NbScGe (space group P4/nmm, no. 129) was studied in DFT (PBEsol), where its formation energy per atom equals -0.69 eV atom⁻¹.